According to GGA-PBEsol, neutral V$_{Br}$ in trigonal BrCa$_{2}$H$_{3}$ (space group P$\bar{3}$m1, #164) (54-atom supercell) has a total magnetic moment per cell of 1 Bohr magnetons and a largest atomic spin magnetic moment of 0.018 Bohr magnetons.